Simulation summary

According to r2SCAN meta-GGA, La on Hf's site next to interstitial Cu in monoclinic HfO2 (P21/c) (in its lowest form at each charge) (remark: not checked against measurements) has a relaxation volume (charge +2, Fermi level at the valence band top) of 22.6 Å³, a relaxation volume (charge +2, Fermi level at the conduction band bottom) of 24.4 Å³, a slope of the formation energy with tensile biaxial strain in the (001) plane (charge +2, Fermi level at the valence band top) of -389 meV/% and a slope of the formation energy with tensile strain under uniaxial stress along [100] (charge +2, Fermi level at the valence band top) of -152 meV/%.